Simulation summary

Q: What does HSE06-D3(BJ)//r2SCAN+rVV10 give for the etch step (*O)3SiF + H2O(g) → (*O)2SiF(OH) + *OH (H2O breaking the Si-O back bond; once the site has reacted with 1 HF) on bare (0001) surface of α-quartz SiO2, capped by siloxane (Si–O–Si) bridges (1.44 nm² cell) (remark: not checked against measurements)?
A: The adsorption energy of the pre-reaction complex (negative if exothermic) is -0.25 eV, the E(product) − E(separated reactants) is 0.17 eV and the energy of reaction from isolated reactants to product at the most favorable site sampled is 0.06 eV.